Computed values

PdBaO₂ [Cmcm] | r²SCAN | volume 19 Å³ per atom